{"formula": "GaN", "case": "Pd replacing Ga (Pd_Ga), charge +1, spin 1, about C3v symmetry", "xc": "r²SCAN on HSE06 geometries", "combined contribution of all gallium atoms to the net spin magnetisation [electrons]": 0.04, "combined contribution of all nitrogen atoms to the net spin magnetisation [electrons]": 1.14, "combined contribution of all palladium atoms to the net spin magnetisation [electrons]": 0.81}
{"formula": "tetragonal rutile SnO2", "case": "Nb–Ga defect pair (Nb_Sn–Ga_Sn), charge +1, spin 1/2, about Cs symmetry", "xc": "PBEsol on HSE06 geometries", "combined contribution of all gallium atoms to the net spin magnetisation [electrons]": -0.01, "combined contribution of all niobium atoms to the net spin magnetisation [electrons]": 0.00, "combined contribution of all oxygen atoms to the net spin magnetisation [electrons]": 1.03, "combined contribution of all tin atoms to the net spin magnetisation [electrons]": -0.03}
{"formula": "beta-Ga2O3", "case": "Os replacing Ga (Os_Ga), charge +1, spin 1, on the Ga site with 6 O at a mean 2.00 Å, about Cs symmetry", "xc": "DFT-HSE06", "combined contribution of all gallium atoms to the net spin magnetisation [electrons]": 0.04, "combined contribution of all oxygen atoms to the net spin magnetisation [electrons]": 0.46, "combined contribution of all osmium atoms to the net spin magnetisation [electrons]": 1.50}
{"formula": "GaP", "case": "P-on-Ga antisite (P_Ga), charge +1, spin 1/2, about C3v symmetry", "xc": "DD-PBE0 on HSE06 geometries", "combined contribution of all gallium atoms to the net spin magnetisation [electrons]": 0.14, "combined contribution of all phosphorus atoms to the net spin magnetisation [electrons]": 0.86}